[r2SCAN+U] cubic Ba2CoTeO6 (space group #225): absolute value of the nuclear quadrupole coupling constant of oxygen = 7.92 MHz, position of the highest-frequency peak in the oxygen NQR spectrum = 2.37 MHz
[DFT-r2SCAN] hexagonal CaY2Zn6 (space group #191): (ρλ)_max (worst transport axis) = 23.7 ×10⁻¹⁶ Ω m²
[DFT-HSE06] orthorhombic ScNbCo2Bi2 (space group #31): calculated E_g^dir = 1.08 eV, calculated band-gap energy (incl. SOC) = 1.01 eV, calculated minimum vertical band gap in the presence of SOC = 1.06 eV
[DFT-r2SCAN] Sr8Pd5Pt (space group I-4): 4d orbital population per Pd atom (occupied states) = 9.8, centre of gravity of the occupied Pd 4d states with respect to the Fermi energy = -2.64 eV, 5d orbital population per Pt atom (occupied states) = 9.6, centre of gravity of the occupied Pt 5d states with respect to the Fermi energy = -2.72 eV
[DFT-r2SCAN] tetragonal CeNi9Si2 (space group #141) (remark: metallic, and in good metals electrons carry most of the heat): bulk/shear modulus ratio = 2.46, longitudinal speed of sound = 5.98 km/s, transverse wave speed c_T = 3.07 km/s, average speed of sound = 3.44 km/s, Debye characteristic temperature = 447 K, theoretical minimum κ_L = 1.3 W/mK
[r2SCAN+rVV10] orthorhombic Tl2AgCaBr5 (space group #36): effective mass of electrons = 0.65 m0
[r2SCAN+rVV10] hexagonal CaZn3Sb3 (space group #176): average partial charge on calcium by Bader partitioning = 1.45 e, average partial charge on zinc by Bader partitioning = 0.20 e, average partial charge on antimony by Bader partitioning = -0.69 e
[r2SCAN+rVV10] BaPb2Te3 (space group Immm): Pb–Te nearest-neighbor distance = 3.23 Å, Ba–Te nearest-neighbor distance = 3.34 Å
[DFT-r2SCAN] monoclinic Ni2Pd4Zn (space group #12): magnetic moment per atom = 0.33 μB per atom
[DFT-r2SCAN] MgPd8Au2 (space group C2/m): Fermi-level DOS including spin-orbit effects = 1.06 per eV per atom
[r2SCAN+rVV10] triclinic C8H17N5O2 (space group #2): V/N = 8.1 A^3/atom
[DFT-r2SCAN] monoclinic lithium metavanadate (space group #15): mean Bader basin volume V_Bader of Li = 3.3 Å3, mean Bader basin volume V_Bader of V = 7.4 Å3, mean Bader basin volume V_Bader of O = 15.8 Å3
[DFT-r2SCAN] orthorhombic Sr4AlSi3 (space group #25): calculated band-gap energy = 0.00 eV
[DFT-r2SCAN] NiAuZn (space group Cm): ΔE_f = -0.14 eV atom⁻¹
[DFT-r2SCAN] trigonal K3Li2RuF9 (space group #164), 99Ru Mössbauer spectrum: Ru Mössbauer isomer shift with respect to ruthenium metal = -0.32 mm/s, Ru quadrupole interaction eQV_zz = -1.96 mm/s, V_zz(Ru) = -25.3 ×10²¹ V/m², quadrupole asymmetry parameter for ruthenium = 0.00
[r2SCAN+rVV10] monoclinic C8H10N4 (space group #14): ΔE_f = -0.09 eV atom⁻¹
[DFT-r2SCAN] orthorhombic LaNiIn2 (space group #63): elastic stiffness C44 = 30.4 GPa, elastic stiffness C55 = 63.5 GPa, elastic stiffness C66 = 22.4 GPa
[DFT-HSE06] monoclinic Na2CrNpSe4 (space group #10): calculated E_g^dir = 0.63 eV
[DFT-r2SCAN] monoclinic Sr2H3B5O11 (space group #5): 1s orbital population per H atom (occupied states) = 0.3, occupied H 1s band centre relative to the VBM = -5.41 eV, 2p orbital population per B atom (occupied states) = 1.1, occupied B 2p band centre relative to the VBM = -5.01 eV, 2p orbital population per O atom (occupied states) = 5.0, occupied O 2p band centre relative to the VBM = -2.66 eV
[r2SCAN+U] cubic MnHfF6 (space group #225): Néel temperature T_N = 1.9 K, mean-field transition temperature T_MF = 2.7 K, paramagnetic Curie–Weiss temperature = -3.9 K, spin-wave bandwidth = 0.34 meV
[DFT-r2SCAN] hexagonal Hf2Mn3Ge (space group #194): V_zz(Hf) = -13.0 ×10²¹ V/m², quadrupole asymmetry parameter for hafnium = 0.16, absolute value of the nuclear quadrupole coupling constant of hafnium = 1062 MHz, position of the highest-frequency peak in the hafnium NQR spectrum = 227 MHz, V_zz(Mn) = -3.29 ×10²¹ V/m², quadrupole asymmetry parameter for manganese = 0.47
[r2SCAN+rVV10] hexagonal GdHCl2 (space group #194): V_zz(Gd) = 12.8 ×10²¹ V/m², quadrupole asymmetry parameter for gadolinium = 0.00, absolute value of the nuclear quadrupole coupling constant of gadolinium = 393 MHz, position of the highest-frequency peak in the gadolinium NQR spectrum = 196 MHz, V_zz(H) = -0.54 ×10²¹ V/m², quadrupole asymmetry parameter for hydrogen = 0.00
[DFT-r2SCAN] Ti4Zn2In5 (space group P2/m): V/N = 18.6 A^3/atom
[DFT-r2SCAN] tetragonal Ta5W4Ru (space group #123): calculated band-gap energy = 0.00 eV